Al2Te4O11 (P2_1/c, no. 14)
functional: r²SCAN
shear modulus: 41.8 GPa
elastic modulus: 103 GPa
Poisson coefficient: 0.23
density: 5.03 g cm⁻³
modulus of hydrostatic compression: 62.5 GPa
A^U: 0.57

Ca2PtO4 (Pbam)
functional: r²SCAN
shear modulus: 63.3 GPa
elastic modulus: 164 GPa
Poisson coefficient: 0.29
density: 6.42 g cm⁻³
modulus of hydrostatic compression: 131 GPa
A^U: 0.48

TiCoCu (Cmcm, no. 63)
functional: r²SCAN
shear modulus: 68.3 GPa
elastic modulus: 179 GPa
Poisson coefficient: 0.31
density: 7.51 g cm⁻³
modulus of hydrostatic compression: 158 GPa
A^U: 0.91

Rb4Au2SbP (Amm2)
functional: r2SCAN+rVV10
shear modulus: 7.7 GPa
elastic modulus: 20.6 GPa
Poisson coefficient: 0.34
density: 5.48 g cm⁻³
modulus of hydrostatic compression: 20.1 GPa
A^U: 3.3

La2ZrFe9 (R-3m, no. 166)
functional: r²SCAN
shear modulus: 39.2 GPa
elastic modulus: 105 GPa
Poisson coefficient: 0.33
density: 7.60 g cm⁻³
modulus of hydrostatic compression: 105 GPa
A^U: 0.08

MgPdAu (Cm, no. 8)
functional: r²SCAN
shear modulus: 48.4 GPa
elastic modulus: 128 GPa
Poisson coefficient: 0.33
density: 11.2 g cm⁻³
modulus of hydrostatic compression: 125 GPa
A^U: 0.79

La2Zn2N3 (C2/m, no. 12)
functional: r²SCAN
shear modulus: 78.3 GPa
elastic modulus: 195 GPa
Poisson coefficient: 0.25
density: 7.01 g cm⁻³
modulus of hydrostatic compression: 128 GPa
A^U: 0.04

La2CuInSe5 (Pnma)
functional: r²SCAN
shear modulus: 30.6 GPa
elastic modulus: 79.9 GPa
Poisson coefficient: 0.31
density: 6.40 g cm⁻³
modulus of hydrostatic compression: 68.1 GPa
A^U: 0.14

Bi2Fe2Ga2O9 (Pbam, no. 55)
functional: r2SCAN+U
shear modulus: 53.1 GPa
elastic modulus: 134 GPa
Poisson coefficient: 0.26
density: 6.70 g cm⁻³
modulus of hydrostatic compression: 93.9 GPa
A^U: 0.48

Pd5Cu2In (I4/mmm, no. 139)
functional: r²SCAN
shear modulus: 46.1 GPa
elastic modulus: 126 GPa
Poisson coefficient: 0.37
density: 10.9 g cm⁻³
modulus of hydrostatic compression: 164 GPa
A^U: 4.3

YFe2B6 (Immm)
functional: r²SCAN
shear modulus: 169 GPa
elastic modulus: 400 GPa
Poisson coefficient: 0.19
density: 5.50 g cm⁻³
modulus of hydrostatic compression: 211 GPa
A^U: 0.27

Ba3Pd3Zn (C2/m, no. 12)
functional: r²SCAN
shear modulus: 15.1 GPa
elastic modulus: 39.5 GPa
Poisson coefficient: 0.31
density: 6.69 g cm⁻³
modulus of hydrostatic compression: 34.3 GPa
A^U: 0.39